DFT results

Compound	System	Functional	Remark	Result
amorphous InGaZnO4	Ga atom (bonded to 4 O; 3.82 Å from the defect) at an O vacancy (charge +2; the missing O was bonded to 2 Ga and 1 Zn; nearest metals Zn at 1.9 Å, Ga at 2.1 Å, Ga at 2.7 Å, In at 3.6 Å and Ga at 3.8 Å)	LAK on r²SCAN geometries	such values missed their lab check; a learned potential made the glass; includes a lasting rearrangement of the glass	quadrupole coupling C_Q of ⁷¹Ga -14.4 MHz
amorphous multicomponent oxide with In, Ga and Zn cations in a mole ratio of 1:3:2	Ga atom (bonded to 4 O; 3.87 Å from the defect) at interstitial H (charge -1; as H on metal; nearest metals Ga at 1.6 Å, Ga at 2.4 Å, Zn at 2.4 Å, Ga at 2.8 Å and Zn at 2.9 Å)	r2SCAN	such values missed their lab check; a learned potential made the glass; usually not the lowest form at this charge; includes a lasting rearrangement of the glass	quadrupole coupling C_Q of ⁷¹Ga 15.6 MHz; field-gradient asymmetry η 0.25